First-principles data

a-InGaZnO4 (cooling rate 270 K/ps), In atom (bonded to 5 O and 1 H; to 6 O without the defect; 1.93 Å from the defect) at an O vacancy holding two H (charge +2; as one H on metal and a hydroxyl; the missing O was bonded to 2 In and 2 Ga; nearest metals Ga at 1.8 Å, In at 2.0 Å, Ga at 2.4 Å, In at 2.6 Å and In at 3.7 Å); HSE06 on r2SCAN geometries (remark: such values missed their lab check, which had only other elements; a learned potential made the glass); C_Q(¹¹⁵In) -147 MHz